amorphous carbon-doped silicon oxide (SiCOH) with a methyl/Si molar ratio of one third (represented by Si30C10O55H30), reaction Si-O + CH3OH → Si-OCH3 + H-O of one molecule with one Si-O bond, representative scissile bond of 1.6 Å, attacked Si center 4-fold coordinated by O, departing O 2-fold by Si with a bond angle of 147°; transition-state theory on r²SCAN+rVV10 (remark: not checked against measurements; the glass is a bond-switching model; may be several orders of magnitude too high; leaves out any barrier to the bond's final parting; no tunnelling or back reaction); log₁₀ of the elementary-step rate constant in s⁻¹ once the molecule has reached the bond, at 25 °C: -21.4; log10 of the reaction rate per bond in s⁻¹ at 25 °C, in equilibrium with the gas at 1 bar: -24.1
C_Te substitution with a neighbouring V_Te on the far side of free-standing 1L 2H-MoTe2; r²SCAN+rVV10; preferred charge state when the Fermi level lies at the middle of the band gap: 0.00 e